crystal  method  remark  adsorption energy (negative values indicate binding) [eV]
CH4 adsorbate on a Si/Ti-terminated (131) slab of C54-type TiSi2 (bulk axes a < b < c)  r2SCAN+rVV10//rev-vdW-DF2  the same calculation in rev-vdW-DF2 missed its lab check  -0.51